DFT results

Task: estimate the DFT (PBEsol) result for polar orthorhombic (space group No. 29) Hf$_{0.5}$Zr$_{0.5}$O$_{2}$ co-substituted with La (3.12% of cation sites) and Al (3.12% of cation sites) plus compensating O-site vacancies (1.56% of O sites) (zero stress, single Hf$_{15}$Zr$_{15}$LaAlO$_{63}$ SQS, single domain, axis 1 ∥ long axis, axis 3 ∥ P (fluorite reference)) (remark: not checked against measurements).
Answer: elastic constant C11 349 GPa, elastic constant C22 343 GPa, elastic constant C33 338 GPa, elastic constant C23 110 GPa, elastic constant C13 103 GPa and elastic constant C12 134 GPa

Q: What does hybrid DFT (HSE06) give for polar orthorhombic (space group No. 29) ZrO$_{2}$ co-substituted with La (6.25% of cation sites) and Ti (3.12% of cation sites) plus compensating O-site vacancies (1.56% of O sites) (zero stress, single Zr$_{29}$La$_{2}$TiO$_{63}$ SQS, single domain, axis 1 ∥ long axis, axis 3 ∥ P (fluorite reference)) (remark: not checked against measurements)?
A: The elastic constant C11 is 273 GPa, the elastic constant C22 is 360 GPa, the elastic constant C33 is 358 GPa, the elastic constant C23 is 115 GPa, the elastic constant C13 is 78 GPa and the elastic constant C12 is 102 GPa.

Q: What does DFT (PBEsol) give for AlN (wurtzite), In content 4.17% of cation sites (σ = 0, monodomain, single SQS configuration, Al$_{46}$In$_{2}$N$_{48}$) (remark: not checked against measurements)?
A: The elastic constant C11 is 368 GPa, the elastic constant C12 is 134 GPa, the elastic constant C13 is 106 GPa, the elastic constant C33 is 350 GPa and the elastic constant C44 is 107 GPa.

Q: What does DFT (PBEsol) give for polar orthorhombic (Pca21) HfO$_{2}$ with Sr on 3.12% of the cation sites and compensating vacancies on 1.56% of the O sites ((001)-oriented film, ε = +3% (biaxial), one Hf$_{31}$SrO$_{63}$ special quasirandom structure, monodomain, x1 along the long cell axis, x3 along P referenced to fluorite) (remark: not checked against measurements)?
A: The elastic constant C11 is 82 GPa, the elastic constant C22 is 306 GPa, the elastic constant C33 is 303 GPa, the elastic constant C23 is 79 GPa, the elastic constant C13 is 11 GPa and the elastic constant C12 is -4 GPa.

Task: estimate the r2SCAN+rVV10 result for polar orthorhombic (Pca21) ZrO2 with Sc on 6.25% of the cation sites and Ta on 6.25% of the cation sites (stress-free, one quasi-random Zr28Sc2Ta2O64 cell, single domain, axis 1 the long one and 3 along the polarization as counted from fluorite) (remark: not checked against measurements).
Answer: elastic constant C11 369 GPa, elastic constant C22 386 GPa, elastic constant C33 374 GPa, elastic constant C23 125 GPa, elastic constant C13 106 GPa and elastic constant C12 143 GPa

Task: estimate the DFT (LDA) result for wurtzite AlN with Ca on 8.33% of the cation sites and Ti on 8.33% of the cation sites ((0001) film at +1% biaxial strain, one quasi-random Al40Ca4Ti4N48 cell, single domain) (remark: not checked against measurements).
Answer: elastic constant C11 319 GPa, elastic constant C12 135 GPa, elastic constant C13 122 GPa, elastic constant C33 256 GPa and elastic constant C44 103 GPa

Task: estimate the DFT (LDA) result for ZnO (wurtzite), Cd content 25% of cation sites ((0001) film, biaxial strain ε = +1%, one Zn$_{36}$Cd$_{12}$O$_{48}$ quasirandom cell, no domain walls) (remark: not checked against measurements; the gap is narrow, which makes responses unsure).
Answer: elastic constant C11 195 GPa, elastic constant C12 127 GPa, elastic constant C13 114 GPa, elastic constant C33 181 GPa and elastic constant C44 33 GPa

Task: estimate the DFT (LDA) result for Al$_{0.67}$Sc$_{0.33}$N (wurtzite), Y content 16.7% of cation sites ((0001) film, biaxial strain ε = +2%, one Al$_{24}$Sc$_{16}$Y$_{8}$N$_{48}$ quasirandom cell, no domain walls) (remark: not checked against measurements).
Answer: elastic constant C11 250 GPa, elastic constant C12 155 GPa, elastic constant C13 132 GPa, elastic constant C33 132 GPa and elastic constant C44 115 GPa